Computed values

| Compound | System | Theory | Remark | Polymorph energy of the bulk from which the slab was cut, measured from the monoclinic (P21/c) bulk [meV per cation] |
|---|---|---|---|---|
| unsupported (100) nanosheet comprising 8 cationic layers of orthorhombic Pca21-Hf0.5Zr0.5O2 | polar axis ∥ c, alternating Hf/Zr planes, relaxed in-plane cell, as-cut areas, clean, +/− faces from as-cut P | PBEsol on r2SCAN+rVV10 geometries | not checked against measurements | 55.2 |
| Pbcn ZrO2 (110) slab in vacuum (4 cation layers) | Miller indices referred to a 5.0 × 5.6 × 5.2 Å cell, 3 H2O adsorbed per 39 Å² surface cell on each side | one-shot HSE06 on r2SCAN+rVV10 orbitals and geometries | not checked against measurements | 108.6 |
| substrate-free HfO2 film 6 cation layers thick, cut parallel to the (001) plane of the tetragonal P42/nmc crystal | Miller indices referred to a 3.6 × 3.6 × 5.2 Å cell, 3 H2O adsorbed per 25 Å² surface cell on each side | PBEsol on r2SCAN+rVV10 geometries | not checked against measurements | 134.8 |